Computed values

We ran r²SCAN on Pd₂AuZn₃ (P4/mmm) and found that its states at the Fermi level is 0.28 per eV per atom.